DFT results

Compound  Space group  System  Theory  Result
Ba5Bi6O18  P1  -  DFT (r2SCAN)  ΔR between polarizations at 633 nm 7 points; ⟨ε2^inter⟩ (λ = 800–2500 nm) 4.8; spectrally averaged (700–1350 nm) volume-normalised absorption of a small nanosphere in water 16.5 μm² per μm³; spectrally averaged (400–700 nm) volume-normalised absorption of a small nanosphere in water 8.6 μm² per μm³
BaMg2Sb2  P-3m1  carriers: electrons  PBEsol, with HSE06's band energies  acoustic-mode share of the resistance to electron transport, to the nearest 5 percent 10 %; m*_DOS (electrons, HSE06 bands) 1.17 m_e
beta-LiAsSe2  -  -  r²SCAN+rVV10  G 18 GPa; modulus of elasticity in tension 43 GPa
calcium metaborate  P21  -  hybrid DFT (HSE06)  computed minimum direct band gap 8.45 eV
CoAl(BO3)2  P21/c  ISPIN = 1  DFT (r2SCAN)  average volume per atom 7.9 Å³ per atom
Cs2SrSiTe4  P212121  temperature: 300  Boltzmann equation in PET-MAD, on a structure that the potential relaxed and DFT didn't  average lattice thermal conductivity at 300 K from the Boltzmann transport equation with a machine-learned potential 0.22 W m-1 K-1; lattice thermal conductivity (LTC) along the highest-LTC direction, MLFF-based BTE, 300 K 0.24 W m-1 K-1; lowest directional lattice thermal conductivity at 300 K from the Boltzmann transport equation with a machine-learning interatomic potential 0.20 W m-1 K-1; max-to-min anisotropy ratio of the phonon thermal conductivity at 300 K from BTE calculations with a machine-learned force field 1.23; κL,avg (300 K, isotopically pure, BTE, MLIP) 0.22 W m-1 K-1; average fractional linewidth Γ/ω at T = 300 K from the phonon BTE with an ML potential 7.03 %
gallium orthotantalate  Cmmm  -  DFT (r2SCAN)  bulk modulus B0 219 GPa
K7Ba5Cu7O12  Cm  -  r²SCAN+U  bulk modulus B0 49 GPa
YMgO2F  R3m  temperature: 300, mass of: Mg, mass: 89.0  Boltzmann equation in r²SCAN, with Mg's mass set to 89  Tr(κph)/3 at T = 300 K from the phonon Boltzmann equation at the r2SCAN level, with one atomic species assigned a different mass 14.22 W m-1 K-1; maximum directional κL at 300 K from the r2SCAN phonon Boltzmann transport equation with one element's mass modified 14.25 W m-1 K-1; r2SCAN BTE phonon thermal conductivity κph in the direction of poorest heat conduction at 300 K, with one element assigned a different mass 14.20 W m-1 K-1; κL,max/κL,min at 300 K (r²SCAN, BTE, mass of one element modified) 1.00; mean phonon thermal conductivity of the isotopically pure crystal at 300 K from the Boltzmann transport equation in r2SCAN, with the mass of one element altered 14.50 W m-1 K-1; mean phonon Γ/ω at 300 K (r2SCAN BTE, atomic mass of one species altered) 1.90 %
MgGa2Te4  R-3m  -  HSE06+D3  average volume per atom 29.1 Å³ per atom
NbVO4  I41md  -  r²SCAN+U  magnetic moment 0.33 Bohr magnetons per atom
KAgTa2O6  R32  -  r²SCAN with the gap of HSE06, with independent particles  imaginary part of the film's refractive index at 193 nm 1.20; film refractive index at 193 nm 2.48
ordered SnTe0.2S0.8  Cmc21  -  DFT (r2SCAN)  average volume per atom 27.6 Å³ per atom
ZrMo6S8  P1  -  hybrid DFT (HSE06)  computed E_gap 1.10 eV
beryllium tungstate  I41/amd  temperature: 300, grain: 20  Boltzmann equation in r²SCAN+U  average lattice thermal conductivity at 300 K from the Boltzmann transport equation with r2SCAN+U 22.88 W m-1 K-1; κ_lat along the lowest-conductivity axis (T = 300 K, BTE, r²SCAN+U) 20.16 W m-1 K-1; ratio of maximum to minimum directional lattice thermal conductivity at 300 K from the Boltzmann transport equation with r2SCAN+U 1.20; r2SCAN+U BTE mode-averaged phonon linewidth normalized by frequency at 300 K 1.23 %; off-diagonal share of the phonon thermal conductivity at 300 K in an r2SCAN+U BTE calculation 2.42 %; mean phonon thermal conductivity κph at 300 K and 20 nm grain size calculated using r2SCAN with a Hubbard U correction 6.8 W m-1 K-1
FeAlF6  R-3  -  r²SCAN+U  site magnetic moment (max.) 4.13 Bohr magnetons; magnetization 0.00 T; energy gain of the FM state over the most stable alternative spin configuration -2 meV per magnetic atom